DFT results

indium gallium oxide (amorphous, 3 In per 1 Ga), In atom (bonded to 6 O; 2.52 Å from the defect) at interstitial H (charge -1; as a hydroxyl; nearest metals In at 2.5 Å, Ga at 2.7 Å, In at 2.8 Å, In at 2.8 Å and In at 3.1 Å) by r²SCAN (remark: not checked against measurements; a learned potential made the glass; metals trap two of the electrons, and in HSE06 such forms are almost never as stable as charge +1; without the cell's charged background, about 0.2 eV higher per unit of positive charge; with the core hole its sign may differ) => In 1s BE shift (initial state only) vs. mean In BE of the defect-free film -0.15 eV, initial-state ΔBE(In 1s) vs. the same atom without the defect -0.07 eV
oxygen vacancy close to the interface between amorphous Al₂O₃ and (2̄01) β-Ga₂O₃, at a depth of 5.0 Å in amorphous Al₂O₃ from interface 1, 3-fold coordinated by Al by HISS (remark: one site in one model; shallow levels aren't counted; a lower structure may be missing) => favored defect charge state with the Fermi level at EV of β-Ga₂O₃ 2 e, equilibrium charge state for EF at EC of β-Ga₂O₃ 0.00 e